Calculated properties

With HSE06 ΔSCF on r2SCAN+rVV10 geometries, we obtain for a Sn atom (in C4H13N2OSn; bonded to O and 2 N, and to O of the surface) of the adsorbed product of the step O-Sn(NMe2)3* + H2O → O-Sn(NMe2)2(OH)* + HNMe2 (earlier: Sn(NMe2)4 binds at O-H and loses NMe2 as HNMe2) on (101) surface of α-cristobalite SiO2 with a single-silanol density of 4.9 nm⁻² (adsorbed at a surface density of 0.61 × 10¹⁴ per cm²) (remark: its lab check passed, but had no case like this; its calibration, in a metal, may not carry over; the product may have lower forms) a Sn 3d5/2 core-electron binding energy (CEBE) from the adsorbate-free substrate's vacuum level on a scale anchored to one measured line of 492.95 eV.